Compound, System, Method, Result
fcc Al Σ7 (321)[-111] symmetric tilt GB with Pb substituted for Al, "GB coverage of one Pb atom per 0.30 nm², uniaxial strain along the GB normal at 0 K with no lateral strain, 52-site bicrystal supercell, shortest dimension 4.9 Å, 14 Å between GBs, zero strain at the solute-free bicrystal length, positive in tension", DFT (PBEsol), stress along the loading direction at 18% strain 7.5 GPa; stress along the loading direction at 19.5% strain 7.6 GPa
Σ = 5 (210) symmetric tilt boundary about [001] in fcc copper decorated with substitutional phosphorus, "GB coverage of one P atom per 0.14 nm², uniaxial strain along the GB normal at 0 K with no lateral strain, 30-site bicrystal supercell, shortest dimension 3.6 Å, 12 Å between GBs, zero strain at the solute-free bicrystal length, positive in tension", RPBE, stress along the loading direction at 0% strain 2.2 GPa; stress along the loading direction at 3% strain 6.1 GPa; stress along the loading direction at 6% strain 9.0 GPa; stress along the loading direction at 9% strain 11.1 GPa; stress along the loading direction at 10.5% strain 11.9 GPa; stress along the loading direction at 11.25% strain 9.9 GPa